First-principles data

We ran PBE on zirconium titanate (#7) (remark: doubtful) and found that its orientationally averaged effective hole mass (harmonic average) is 3.050 m_0.
We ran SCAN on Bi₂FeAlO₆ (#146) (ε = +3% along [0001], all other strain components zero) and found that its largest local spin magnetic moment μ_spin is 4.058 μB.